Computed values

At the PET-OMat-S (machine-learned potential) level, WNbAl<sub>6</sub> [P4/mmm] shows a second-order elastic constant C<sub>44</sub> of 93.44 GPa and a VRH Poisson's ratio of 0.251.
At the PBE level, Hf2ZrTiO8 [P-42m] (-1.6% uniaxial strain along [100]) shows a volume of 10.9 A^3/atom.